First-principles data

Compound  Space group  Case  Theory  ΔE_sub [eV]
orthorhombic Hf3Ru4Ge  Pmmm, no. 47  substitutional silicon on the germanium site, 1-in-4 replacement  PET-OMat-S (machine-learned potential)  -0.47
monoclinic Ag2Al2STe3  C2, no. 5  substitutional phosphorus on the sulfur site, 1-in-6 replacement  DFT (r2SCAN)  1.85